{"compound": "HBr(aq)", "system": "singlet", "method": "B3LYP-D4/C-PCM with no outer waters", "Br-H bond length of the most positive H [Å]": 1.435, "zero-point energy [kJ/mol]": 15.3}